Calculated properties

## LaIr3Zn2 (P6/mmm)
r²SCAN results
theoretical density: 13.46 g/cc
mean nearest-neighbour distance: 2.657 angstrom
cell parameter a: 5.480 angstrom
lattice parameter c: 4.013 angstrom
mean bond length between the Ir site and its 8 nearest neighbours: 2.648 angstrom

## PdCaF6 (Fm-3m), biaxially strained by +3% in the (111) plane, cell otherwise fixed
PBEsol results
minimum optical phonon frequency ω_min at the Γ point (imaginary modes negative): 36.32 cm^-1
mean clamped-ion dielectric constant: 2.307
directionally averaged long-wavelength refractive index: 1.519
ne − no: -0.005

## Cs2Cd2SSe2 (C2/m), +2% biaxial strain in the (100) plane, other dimensions held
rSCAN results
computed bandgap energy: 1.73 eV

## Sb3InSe2S2Te2 (Cm), in the unit cell of Sb3GaSe2S2Te2
PET-OMat-S+D3(BJ) (machine-learned potential) results
minimum optical phonon frequency ω_min at the Γ point (imaginary modes negative): 36.60 cm^-1